Relaxed structures from a DFT study of the gas-phase silylation WOF4 + Si2Cl6 → WO(SiCl3)F3 + SiCl3F

They can include metastable forms and fragments. Learned potentials proposed many of the starting structures.

A free molecule (3 Cl, 3 F, 1 O, 1 Si and 1 W atoms, singlet), relaxed in ωB97X-D3(BJ):
9
pbc="F F F"
W 0.733 0.884 0.477
Cl -0.239 -1.376 -2.482
Si -0.813 -0.833 -0.62
Cl -0.589 -2.409 0.659
Cl -2.754 -0.263 -0.669
F 1.817 0.839 1.998
F -0.758 1.057 1.561
F 1.984 -0.137 -0.428
O 0.618 2.239 -0.495

The products' complex (6 Cl, 4 F, 1 O, 2 Si and 1 W atoms, singlet), relaxed in ωB97X-D3(BJ):
14
pbc="F F F"
W 1.181 1.074 -0.691
F -0.309 0.368 1.265
F -0.096 2.411 -0.735
F 1.901 1.776 0.894
F 1.773 -0.621 -0.236
O 2.07 1.382 -2.067
Cl -2.451 -0.336 -0.856
Si -0.72 -0.188 -1.93
Cl -1.157 0.861 -3.619
Cl -0.15 -2.066 -2.466
Si -0.467 -0.84 2.316
Cl 1.068 -0.693 3.593
Cl -0.415 -2.561 1.302
Cl -2.227 -0.569 3.23
